Calculated properties

Task: estimate the B3LYP-D4/C-PCM result for the fourth intermediate in the aqueous cleavage of the Ge-N bond of GeF3-NHGe(OH)3 (a cluster model of the oxidised surface of a nitride of Ge) by HF (3 further explicit waters, etchant at 1 mol/L, associative path; at this point: adduct).
Answer: Ge–N distance to the leaving group 2.064 angstrom, length of the new Ge-O bond 1.866 angstrom and entering group–reaction centre–leaving group bond angle 89 °

Q: What does B3LYP-D4/C-PCM give for the first intermediate in the aqueous cleavage of the Ge-N bond of GeF3-NH2 (a cluster model of the oxidised surface of a nitride of Ge) by HCl (3 further explicit waters, etchant at 1 mol/L, its parts already together, associative path; at this point: adduct)?
A: The Ge–N distance to the leaving group is 1.853 angstrom, the length of the new Ge-Cl bond is 2.188 angstrom and the entering group–reaction centre–leaving group bond angle is 127 °.